According to SevenNet-0+D3(BJ) (machine-learned potential), TeI4 in I41/amd (+2.4% biaxial strain in the (001) plane) has an elastic strain energy of 2.028 meV per atom and a mean in-plane stress (negative in compression) of 0.304 GPa.

According to CHGNet 0.3.0+D3(BJ) (machine-learned potential), ScGaNb2O8 in P-1 (+4.5% biaxial strain in the (010) plane) has an elastic strain energy of 35.84 meV per atom and a mean in-plane stress (negative in compression) of 10.94 GPa.

According to rev-vdW-DF2, beta-InSe in P63/mmc (-1% biaxial strain in the (0001) plane) has an elastic strain energy of 1.461 meV per atom and a mean in-plane stress (negative in compression) of -0.762 GPa.

According to N12, monoclinic SnPb3S4 in C2/c (-1.5% uniaxial strain along [001], other dimensions held) has an elastic strain energy of 2.464 meV per atom and a σ (uniaxial, tension positive) of -1.507 GPa.

At the MACE-MPA-0 (machine-learned potential) level, orthorhombic AgYSrSe3 in Cmcm (+1.5% biaxial strain in the (100) plane, other dimensions held) shows an elastic strain energy of 3.233 meV per atom and a mean in-plane stress (negative in compression) of 1.274 GPa.

At the rigid-ion Morse (force field) level, orthorhombic Li2Si3O7 in Pbcm (+1.6% uniaxial strain along [100], other dimensions held) shows an elastic strain energy of 1.002 meV per atom and a σ (uniaxial, tension positive) of 1.604 GPa.

At the GGA-PBEsol level, triclinic PtNi3La4O10 in P-1 (-3% biaxial strain in the (001) plane, other dimensions held) (remark: doubtful) shows an elastic strain energy of 29.34 meV per atom and a mean in-plane stress (negative in compression) of -13.59 GPa.

At the GGA-PBEsol level, triclinic HgCu2SiS2TeSe in P1 (-4.5% biaxial strain in the (001) plane, other dimensions held) shows an elastic strain energy of 47.62 meV per atom and a mean in-plane stress (negative in compression) of -8.419 GPa.

According to optB86b-vdW, cubic NbZnF6 in Fm-3m (-1.5% biaxial strain in the (001) plane) has an elastic strain energy of 5.866 meV per atom and a mean in-plane stress (negative in compression) of -3.536 GPa.

According to PET-OMAD-S (machine-learned potential), SnPbGe4Si10 in Amm2 (+1.5% biaxial strain in the (010) plane, other dimensions held) has an elastic strain energy of 5.145 meV per atom and a mean in-plane stress (negative in compression) of 2.408 GPa.

According to PET-OMat-S (machine-learned potential), monoclinic TiTaSi4 in P2/c (+0.75% biaxial strain in the (100) plane) has an elastic strain energy of 1.722 meV per atom and a mean in-plane stress (negative in compression) of 2.531 GPa.

At the PET-MAD-S 1.6+D3(BJ) (machine-learned potential) level, BaSnF6 in Fm-3m (+1.6% biaxial strain in the (111) plane, other dimensions held) shows an elastic strain energy of 2.982 meV per atom and a mean in-plane stress (negative in compression) of 1.208 GPa.

According to GGA-PBEsol, Sc4FeAl3 in P4/mmm (+2.4% biaxial strain in the (001) plane) (remark: doubtful) has an elastic strain energy of 6.759 meV per atom.

According to r²SCAN+D3(BJ), 1T-PtS2 in P-3m1 (+2.25% shear strain between [11-20] and [0001]) has an elastic strain energy of 0.776 meV per atom and a shear stress of 0.596 GPa.

According to PET-OMat-S+D3(BJ) (machine-learned potential), trigonal ordered HfS0.5Se1.5 in P3m1 (-1% biaxial strain in the (0001) plane) has an elastic strain energy of 2.081 meV per atom and a mean in-plane stress (negative in compression) of -1.436 GPa.

According to r²SCAN, tetragonal ordered MgSe0.5S0.5 in P-4m2 (-3% uniaxial strain along [100], other dimensions held) has an elastic strain energy of 6.368 meV per atom and a σ (uniaxial, tension positive) of -2.797 GPa.

According to PET-OMat-S (machine-learned potential), orthorhombic Ir2TiWO8 in Cmm2 (+1% biaxial strain in the (100) plane, other dimensions held) has an elastic strain energy of 3.777 meV per atom and a mean in-plane stress (negative in compression) of 5.231 GPa.

According to GGA-PBEsol, orthorhombic ordered W0.75Mo0.25O3 in Pmmm (-1.6% biaxial strain in the (010) plane) has an elastic strain energy of 10.53 meV per atom and a mean in-plane stress (negative in compression) of -7.550 GPa.

According to r²SCAN, orthorhombic PdZrSi in Pnma (+4.5% biaxial strain in the (001) plane) has an elastic strain energy of 58.32 meV per atom and a mean in-plane stress (negative in compression) of 11.67 GPa.

At the rev-vdW-DF2 level, tetragonal CI4 in I-42m (+1.6% uniaxial strain along [110]) shows an elastic strain energy of 0.318 meV per atom and a σ (uniaxial, tension positive) of 0.204 GPa.

At the GGA-PBEsol level, trigonal Nb6Mg3O11 in P-3m1 (-1.5% biaxial strain in the (0001) plane) shows an elastic strain energy of 6.510 meV per atom and a mean in-plane stress (negative in compression) of -5.688 GPa.

At the GGA-PBEsol level, Ca2GeS4 in P21/m (-2.4% uniaxial strain along [001]) shows an elastic strain energy of 3.088 meV per atom and a σ (uniaxial, tension positive) of -1.772 GPa.

According to rev-vdW-DF2, CO2-I (+3% uniaxial strain along [110]) has an elastic strain energy of 0.069 meV per atom and a σ (uniaxial, tension positive) of 0.310 GPa.

According to PET-OMat-S (machine-learned potential), rock-salt GaN in Fm-3m (+1.5% biaxial strain in the (110) plane) has an elastic strain energy of 6.356 meV per atom and a mean in-plane stress (negative in compression) of 6.863 GPa.